First-principles data

Crystal & System & Functional & Remark & Quadrupole coupling C_Q of ⁶⁷Zn [MHz] \\
\hline
non-crystalline In–Ga–Zn oxide with [In]:[Ga]:[Zn] = 2:1:1 & Zn atom (bonded to 4 O; 2.68 Å from the defect) at an O vacancy (charge +2; the missing O was bonded to 1 In, 1 Ga and 2 Zn; nearest metals Zn at 1.9 Å, Ga at 2.0 Å, In at 2.0 Å, Zn at 2.7 Å and Zn at 3.7 Å) & LAK on r2SCAN geometries & such values missed their lab check; a learned potential made the glass; includes a lasting rearrangement of the glass; the sign means little, as η is near 1 & 20.8 \\